Within rev-vdW-DF2, Mo(N(CH3)2)4* dissociation to Mo(CH3NCH2)(N(CH3)2)3* + H* on the Mo(110) slab with a pre-existing O adlayer of 11.4 atoms per nm² (A = 1.75 nm²) (remark: this method missed its lab check on clean surfaces' barriers; includes a transfer of charge that depends on the cell, and is probably overstated; an adsorbed state may be short-lived; it may split as it lands; the layer has a lower arrangement that the search missed) is found to have a forward barrier Ea,fwd, referenced to the adsorbed reactant of 0.66 eV.
the reaction CH3F* → CH3* + F* on Ir(111) was studied in optB88-vdW//rev-vdW-DF2 (remark: the same calculation in rev-vdW-DF2 missed its lab check; only an estimate, as no saddle converged), where its forward barrier Ea,fwd, referenced to the adsorbed reactant equals 1.09 eV and its transition-state energy relative to the gas-phase reactant equals 0.81 eV.
the reaction CH3CC* → CH3* + C2* on Al-terminated RuAl(100) was studied in rev-vdW-DF2 (remark: this method missed its lab check), where its forward barrier Ea,fwd, referenced to the adsorbed reactant equals 1.11 eV.
Within optB88-vdW//rev-vdW-DF2, the H-transfer step from adsorbed CH2CHC to the Co(0001) surface, CH2CHC* → CHCHC* + H* (remark: the same calculation in rev-vdW-DF2 missed its lab check) is found to have a forward barrier Ea,fwd, referenced to the adsorbed reactant of 0.50 eV.